First-principles data

Formula & Space group & Theory & Result \\
\hline
CuZnTi(PO4)3 & R3c & r²SCAN & bulk over shear modulus 2.52; longitudinal sound speed 7.84 km/s; transverse sound speed 3.99 km/s; mean sound speed 4.48 km/s; Debye temperature 585 K; minimum lattice thermal conductivity 1.7 W/(m K) \\
TaCrGaC & P63mc & r²SCAN & interband ε2 (3 eV) 15; interband ε2 (5 eV) 15 \\